YSc2Zr2N5 (R-3m); r2SCAN meta-GGA; average volume per atom: 12.3 Å³/atom